Simulation summary

| compound | symmetry | method | result |
|---|---|---|---|
| Sc2TiTaN4 | P2/m | DFT-r2SCAN | main component V$_{zz}$ of the EFG tensor at Ti -1.01 ×10²¹ V/m²; asymmetry parameter η of the Ti EFG tensor 0.45; Ti quadrupolar coupling magnitude 6.00 MHz; highest-frequency Ti NQR line 1.26 MHz; main component V$_{zz}$ of the EFG tensor at Ta 3.82 ×10²¹ V/m²; asymmetry parameter η of the Ta EFG tensor 0.89 |
| C$_{24}$H$_{22}$Cl$_{6}$N$_{6}$O$_{4}$Zn | C2, no. 5 | r2SCAN+rVV10 | main component V$_{zz}$ of the EFG tensor at Zn -3.26 ×10²¹ V/m²; asymmetry parameter η of the Zn EFG tensor 0.33; Zn quadrupolar coupling magnitude 9.62 MHz; highest-frequency Zn NQR line 2.83 MHz |
| UBe$_{13}$ | Fm$\bar{3}$c, no. 226 | DFT-r2SCAN | main component V$_{zz}$ of the EFG tensor at U 0.00 ×10²¹ V/m² |
| Y$_{4}$ScSe$_{4}$ | I4/m, no. 87 | DFT-r2SCAN | main component V$_{zz}$ of the EFG tensor at Se -1.03 ×10²¹ V/m²; asymmetry parameter η of the Se EFG tensor 0.27 |